Within r2SCAN meta-GGA, Pb5SnS6 (P2/m) (at 3 GPa) is found to have a cell volume per atom of 25.1 Å³/atom.